Computed values

single Ru adatom on the Cu_0.75Mg_0.25 top layer of Cu(100) by r2SCAN+rVV10 (remark: the adatom is metastable, as it's lower once it enters or rearranges the surface; the added element's arrangement is assumed) => distance to the nearest Cu atom (at its lowest site) 2.40 Å, height above the clean surface's outermost atom (at its lowest site) 1.31 Å, Bader charge (at its lowest site) -0.44 e, magnitude of its Hirshfeld spin moment (at its lowest site) 2.11 μB